DFT results

formula; case; functional; remark; result
Si(001)-(2×1)-H surface with SB steps (rebonded); "reaction SiH4(g) + H* → SiH3* + H2(g) (exchange with a surface group; the molecule's Si atom gives one of its own H atoms to the leaving group, and takes the surface's) at a surface Si atom that is rebonded to a step, 4.73 nm² cell"; r²SCAN+rVV10; -; "R(Si-Si) in the transition-state geometry, new bond 3.64 Å; TS distance between the Si and H atoms that become bonded 2.89 Å; R(H-H) in the transition-state geometry, new bond 1.14 Å; TS bond length r(Si–H), shortest of 3 bonds broken in the reaction 1.50 Å; TS bond length r(Si–H), longest of 3 bonds broken in the reaction 1.65 Å; lower-bound estimate of the transition structure's imaginary frequency 1068 cm-1"
H-covered 4H-SiC(0001); reaction SiHCl(g) + H* → SiH2Cl* (insertion in a surface bond) at a surface Si atom, 0.98 nm² cell; r²SCAN+rVV10; -; "R(Si-Si) in the transition-state geometry, new bond 2.74 Å; TS distance between the Si and H atoms that become bonded 1.72 Å; d(Si–H) at the TS (bond cleaved) 1.60 Å; lower-bound estimate of the transition structure's imaginary frequency 133 cm-1"
Si0.75Ge0.25(001)-(2×1):H, with the reaction site excluded from the H coverage; reaction SiH2Cl2(g) → SiH2Cl* + Cl* (dissociative adsorption) at the two atoms of one dimer (bare Si and bare Si), 2.41 nm² cell; r²SCAN+rVV10; one random arrangement of the alloy; "R(Si-Si) in the transition-state geometry, new bond 3.02 Å; TS distance between the Cl and Si atoms that become bonded 2.39 Å; d(Si–Cl) at the TS (bond cleaved) 2.17 Å; lower-bound estimate of the transition structure's imaginary frequency 62 cm-1"
clean Si(001)-2×1 with one P atom at the nearest top-layer site of the same type, not bonded to the site; reaction SiH2Cl2(g) → SiHCl2* + H* (dissociative adsorption) at the two atoms of one dimer (bare Si and bare Si), 2.36 nm² cell; r²SCAN+rVV10; -; "R(Si-Si) in the transition-state geometry, new bond 2.88 Å; TS distance between the H and Si atoms that become bonded 1.66 Å; d(Si–H) at the TS (bond cleaved) 1.62 Å; lower-bound estimate of the transition structure's imaginary frequency 92 cm-1"
fully strained Si0.5Ge0.5(001)-(2×1) on the Si lattice, H-covered, in-plane strain −2.0%; "reaction Si3H8(g) + H* → SiH3* + Si2H6(g) (exchange with a surface group; the molecule's Si atom gives one of its own H atoms to the leaving group, and takes the surface's) at a surface Si atom, 2.36 nm² cell"; r²SCAN+rVV10; one random arrangement of the alloy; "R(Si-Si) in the transition-state geometry, new bond 3.36 Å; distance between Si and H at the transition state, the shorter of two bonds the reaction forms 1.69 Å; distance between Si and H at the transition state, the longer of two bonds the reaction forms 2.52 Å; d(Si–Si) at the TS (bond cleaved) 2.68 Å; TS bond length of the shorter of the two Si–H bonds that are cleaved 1.50 Å; TS bond length of the longer of the two Si–H bonds that are cleaved 1.61 Å"
Si(001)-2×1 with H background coverage around the reaction site and one Sn surface atom at the nearest like site not bonded to that site; reaction SiHCl3(g) → SiHCl2* + Cl* (dissociative adsorption) at the two atoms of one dimer (bare Si and bare Si), 2.36 nm² cell; r²SCAN+rVV10; -; "R(Si-Si) in the transition-state geometry, new bond 3.10 Å; TS distance between the Cl and Si atoms that become bonded 2.42 Å; d(Si–Cl) at the TS (bond cleaved) 2.16 Å; lower-bound estimate of the transition structure's imaginary frequency 100 cm-1"